Computed values

| Formula | System | Theory | Remark | Infrared intensity per cell for polarization perpendicular to the surface [km/mol] |
|---|---|---|---|---|
| Si(001)-(2×1) slab with the remaining surface sites passivated by hydrogen | band of the B-Cl stretch of Cl bonded to B (mixed with the Si-B stretch of B bonded to two Cl and Si; one mode per cell) at the reacting site after the step BCl3(g) → BCl2* + Cl* (at the two atoms of one dimer (bare Si and bare Si)), 2.4 nm² supercell | rev-vdW-DF2 | not checked against measurements; the product may have lower forms | 38 |
| amorphous SiO2 with 4.1 OH/nm² | band of the Si-O stretch of O bonded to Hf and Si (one mode per cell) at the reacting site after the step O-H* + Hf(NEtMe)4 → O-Hf(NEtMe)3* + HNEtMe, 1.5 nm² supercell | r²SCAN+rVV10 | not checked against measurements; one small patch, and a learned potential made the glass; the product may have lower forms | 230 |
| β-Si3N4(0001) with 6.0 NH2 and 6.0 NH per nm² | band of the scissor of NH2 bonded to Si (2 modes per cell) at the reacting site before the step N-H* + SiMe3Cl → N-SiMe3* + HCl, 1.5 nm² cell | r²SCAN+rVV10 | not checked against measurements | 61 |
| hydroxylated monoclinic HfO2(-111), with 2.3 terminal OH and 2.3 bridging OH per nm² | band of the skeletal bend at Hf bonded to seven O (mixed with the Mo-C stretch of C bonded to Mo and O; one mode per cell) at the reacting site after the step Mo(CO)6 → Mo(CO)5* + CO, 1.3 nm² cell | DFT-PBEsol | not checked against measurements; the product may have lower forms | 15 |
| AlN(10-10) passivated with one NH2 group on every outermost Al and one H atom on every outermost N | band of the C-H stretch of CH3 bonded to N (mixed with the antisymmetric C-H stretch of CH3 bonded to N; the 2nd highest in wavenumber of 3 such; one mode per cell) at the reacting site after the step N-H* + Hf(NMe2)4 → N-Hf(NMe2)3* + HNMe2, 0.9 nm² supercell | rev-vdW-DF2 | not checked against measurements; the product may have lower forms | 76 |
| Ge(100)-(2×1), with one H on each dimer atom | band of the umbrella of CH3 bonded to N (3 modes per cell) at the reacting site after the step Ge-H* + Hf(NEtMe)4 → Ge-Hf(NEtMe)3* + HNEtMe, 1.3 nm² cell | r²SCAN+rVV10 | not checked against measurements; this method's intensities are noisy on Si and Ge, and weak ones by twofold or more; the product may have lower forms | 6.2 |
| hydroxylated wurtzite ZnO(10-10), with 3.0 terminal OH, 3.0 bridging OH and 3.0 H2O per nm² | band of the torsion of OH bonded to Zn (4 modes per cell), 1.3 nm² cell | r²SCAN+rVV10 | not checked against measurements | 12 |